Simulation summary

ZrN [Fm-3m], free-standing 1.07 nm diameter [110] nanowire, 24 atoms per repeat, as Zr12N12 by PBEsol on rescaled r2SCAN geometries (remark: not checked against measurements) → energy per atom relative to the bulk crystal at 0 K 0.739 eV atom⁻¹, (E − E_bulk)/A at 0 K (A the nominal surface area) 2.66 J m⁻²
4-atom Re cluster on the Ir(111) surface, unreacted with the surface by DFT (PBEsol) (remark: the same calculation in r2SCAN+rVV10 missed its lab check) → E(heaped or upright) − E(flat-lying) 1.27 eV
a-SiO₂ with 4.1 surface OH sites per nm², band of the rock of CH3 bonded to C (mixed with the rock of CH3 bonded to N; the lower in wavenumber of 2 such; one mode per cell) at the reacting site after the step O-H* + (O)2Hf(NEtMe)2* → (O)3Hf(NEtMe)* + HNEtMe (earlier: Hf(NEtMe)4 binds at O-H and loses NEtMe as HNEtMe, then the grafted group loses NEtMe as HNEtMe to another O-H), 1.5 nm² cell by DFT (PBEsol) (remark: such values missed their lab check in r2SCAN+rVV10; one small patch, and a learned potential made the glass; the product may have lower forms) → harmonic wavenumber 1056 cm-1
AlN, hafnium–germanium complex (Hf_Al–Ge_Al), charge -1, spin 1/2, about Cs symmetry, nucleus: Al with 4 N at 1.86 to 1.90 Å, 3.33 Å from the atom with the most spin, mean of 2 alike by r2SCAN on HSE06 geometries (remark: the sign means little, as η is near 1) → ²⁷Al quadrupolar coupling constant 1.89 MHz
fluorinated monoclinic HfO2(-111), with 18.3 F per nm², one impact of a neutral 50 eV Ar atom, incident at 75° from the normal, on a line that passes 1.62 Å from F 0.6 Å above the top and 1.93 Å from F 1.8 Å above the top, slab at 0 K by r2SCAN molecular dynamics (remark: not checked against measurements; one trajectory, not a mean) → kinetic energy of the scattered Ar 37.44 eV, final-to-initial energy ratio of scattered Ar 74.9 %, Ar reflection angle (from the surface normal) 68 deg, θ_scat of reflected Ar (measured from the incident direction) 40 deg
amorphous In-Zn oxide (In:Zn = 1:1), O atom (bonded to 3 In; 2.53 Å from the defect) at an O vacancy (charge +2; the missing O was bonded to 2 In and 2 Zn; nearest metals Zn at 2.1 Å, Zn at 2.2 Å, In at 2.3 Å, In at 2.8 Å and In at 3.3 Å) by r2SCAN meta-GGA (remark: such values missed their lab check; a learned potential made the glass) → ¹⁷O quadrupole coupling constant (C_Q) 4.08 MHz, ηQ 0.52
bare (110) surface of In₀.₅Ga₀.₅As, etch step *AsH + HBr(g) → Br (on 1 In) + *AsH-H (HBr splitting its H-Br bond; once the site has reacted with 1 HBr), 1.46 nm² cell by r2SCAN+rVV10 (remark: the alloy is an ordered stand-in) → As-H distance at the transition state (a bond that the reaction forms) 1.76 Å, bromine–hydrogen separation in the transition state for the bond that breaks 1.82 Å, lower limit on the imaginary-mode frequency νi at the saddle point 395 cm-1
CdTe, rhenium substitutional on cadmium (Re_Cd) by HSE06 hybrid DFT (remark: spin-orbit coupling matters here, and is left out; less sure for a partly filled d or f shell; a charge may not be stable) → charge-state transition level (2+/+) referenced to the VBM 0.21 eV, charge-state transition level (2+/+) under the CBM 1.36 eV
outward N diffusion at Cu(100), the most weakly bound atom of an adsorbed layer of 5.1 N atoms/nm² (3 per cell), with the others left on the surface, from its most stable site up to 2.15 Å deep to that on the surface by rev-vdW-DF2 (remark: not checked against measurements) → overall ΔE‡ (no ZPE correction) 0.49 eV, ZPE correction to the activation energy -0.02 eV, preexponential factor A at 300 °C 7.2e+12 s⁻¹
ZrC [Fm3̄m, No. 225], cadmium diffusion via vacancies, on C's site, paired with a vacancy of C by r2SCAN meta-GGA (remark: not checked against measurements; activation energies built on it missed their lab check) → barrier to long-range 3D migration 3.39 eV, maximum saddle-point energy of the dopant-moving jumps, with the lowest dopant–vacancy pair as zero 2.02 eV
step MoCl₄* + B* → MoCl₃* + BCl* on Mo(321) with a preadsorbed B coverage of 16.2 nm⁻², 1.11 nm² cell by rev-vdW-DF2 (remark: this method missed its lab check on clean surfaces' barriers; the search may have missed a lower arrangement of the layer; only an estimate, as no saddle converged) → change in apparent activation energy relative to the clean surface, both measured from the gas phase 1.75 eV
an O vacancy in amorphous In-Ge oxide (In:Ge = 5:1), Fermi level at the conduction band minimum, against ½O2 by HSE06 hybrid DFT (remark: a learned potential made the glass; not checked against measurements) → formation energy spread (1σ) over sites at charge +2 0.69 eV
reaction Al(CH3)3* → Al(CH3)2* + CH3* on Al-terminated RuAl(100) precovered with 2.5 acac per nm², 1.61 nm² cell, acac: acetylacetonate by optB88-vdW//rev-vdW-DF2 (remark: this method puts whole depositions too far uphill) → surface reaction energy ΔE, each adsorbate in its own cell 0.27 eV
transition state of the gas-phase ligand exchange Sb(N(CH3)2)3 + SiH2Cl2 → Sb(N(CH3)2)2Cl + SiH2ClN(CH3)2, singlet path by ωB97X-D3(BJ) → magnitude of ν_imag 150 cm-1, Hirshfeld charge of the first reactant fragment 0.25 e
Si0.5Ge0.5(100)-(2×1), with one H on each dimer atom, etch step H(g) → H (on the site's neighbour Ge), with the surface's Ge-Ge parted (the first reaction of H• near the Ge-Ge back bond of (*Ge)(*Si)(*SiH)GeH), near the site: one Ge that starts bonded to Si at 2.38, Ge at 2.44, Ge at 2.44 and Ge at 2.46 Å, 1.22 nm² cell by r2SCAN+rVV10 (remark: this method missed its lab check on barriers; another bond may react more easily; no saddle was found; one random arrangement of the alloy; semilocal DFT tends to lower or remove radicals' barriers) → forward barrier from the starting geometry of the path 0.00 eV
MgZnO₂ (Pmc2₁) with 6.25% Mo substitution for Mg (1.3×10²¹ cm⁻³), ordered alloy, periodic array of neutral dopants, at the undoped r2SCAN lattice, site symmetry 1, no spin-orbit coupling by TASK on r2SCAN geometries (remark: not checked against measurements; another form is close in energy, and other methods may prefer it; its carriers are neither clearly free nor bound) → calculated mean energy of the third-lowest majority-spin in-gap impurity band relative to the VBM 3.61 eV, calculated bottom of the third-lowest majority-spin impurity band in the gap (above the valence band edge) 3.42 eV, calculated top of the third-lowest majority-spin impurity band in the gap (above the valence band edge) 3.64 eV, fractional occupation of the third-lowest majority-spin gap-state band 100 %, share on Mo of the third-lowest majority-spin impurity band in the gap 67 %, share on Mo's neighbors of the third-lowest majority-spin impurity band in the gap 21 %